DFT results

optB88-vdW//r²SCAN+rVV10 predicts that the reaction nPrCOOH → C4H7O2* + H* (by C-H scission; nPrCOOH = butanoic acid) on Ru (0001), bare (1.01 nm² supercell) (remark: r2SCAN+rVV10 missed its lab check on barriers) has an activation barrier (from the adsorbed state) of 0.54 eV and a transition-state energy (relative to the separated reactants) of -0.57 eV.

r²SCAN on r²SCAN+rVV10 geometries gives a free-standing ZrO₂ slab (parent phase: polar orthorhombic Pca21, orientation: (001), cation layers: 3) (polar along c, 1×2 lateral cell, O²⁻ excess on the positive face and equal deficit on the negative face, each 1 per 53 Å²) (remark: not checked against measurements; it may have no barrier to the lower form; rough, as the bare film leaves this phase; only metastable) an energy change from the bare film (per pair of charges put on the faces, negative if favorable) of 3.126 eV.

r²SCAN+rVV10 predicts that a short-circuited TiN(111)/ZrO₂(001)/TiN(111) capacitor with a polar Pca2_1 film and Ti-terminated electrodes (6 cation monolayers, rocksalt TiN epitaxially strained to the ferroelectric, atomically sharp interfaces, monodomain, P referenced to the Fm-3m fluorite phase) (remark: this method missed its lab check; the film is so thin that its interfaces distort its middle; includes any change in the interface's bonding) has a change in the electron barrier on polarization switching (pointing away from the electrode minus toward it) of 0.29 eV, a change in the electron barrier on polarization switching (pointing away from the electrode minus toward it, scaled to a thick film) of 0.40 eV and an effective screening length of 0.032 Å.

ωB97M-V//ωB97X-D3(BJ) predicts that gaseous WF5(OEt) (name: ethoxopentafluorotungsten) (remark: not checked against measurements; the ion is at best metastable) has an adiabatic ionization energy of 10.79 eV.